Computed values

| crystal | symmetry | functional | result |
|---|---|---|---|
| ordered In₀.₂₅Ga₀.₇₅ | Fm3̄m, no. 225 | r²SCAN | ε′(633 nm) -56; dielectric loss factor ε″ at 633 nm wavelength 14 |
| Ag₂Br₂ClRb | P2₁/m, no. 11 | r2SCAN+rVV10 shifted to the HSE06 gap | direct-transition absorption onset at α = 1 × 10⁴ cm⁻¹ 3.12 eV; calculated offset of the absorption onset above the band gap 0.16 eV; direct-transition absorption onset at α = 10 × 10⁴ cm⁻¹ 4.09 eV; α at 589 nm (direct transitions only) 0.00 per μm; ideal solar conversion efficiency of a 0.5 micron thick PV cell without phonon-assisted absorption 3.3 % |
| Ni₄Sb₁₂Sn | Im3̄, no. 204 | r²SCAN | DOS at the Fermi level (SOC included) 0.55 per eV per atom |
| FePdRh₆ | P4/mmm, no. 123 | r²SCAN | mean Bader charge on iron atoms 0.80 e; mean Bader charge on rhodium atoms -0.12 e; mean Bader charge on palladium atoms -0.06 e |